Compound  Space group  Functional  Result
RbBaLaTi3O9  Cm, #8  at 0 K, PBEsol  largest component of the clamped Pockels tensor 54.68 pm/V; highest clamped EO figure of merit n³r 820.6 pm/V; maximum clamped EO figure of merit n³r/ε_r (ε_r in the field direction) 7.50 pm/V
CsBi4F13  I-4  at 0 K, r2SCAN  largest component of the clamped Pockels tensor 3.62 pm/V; maximum clamped electro-optic figure of merit n³r 18.5 pm/V; maximum clamped EO figure of merit n³r/ε_r (ε_r in the field direction) 0.85 pm/V
RbTaO3  R3m  at 0 K, r2SCAN  largest component of the clamped Pockels tensor 46.80 pm/V; maximum clamped electro-optic figure of merit n³r 485.4 pm/V; maximum clamped EO figure of merit n³r/ε_r (ε_r in the field direction) 10.79 pm/V
NaSrBiF6  P3, #143  at 0 K, r2SCAN  largest component of the clamped Pockels tensor 32.33 pm/V; maximum clamped electro-optic figure of merit n³r 147.1 pm/V; maximum clamped EO figure of merit n³r/ε_r (ε_r in the field direction) 3.10 pm/V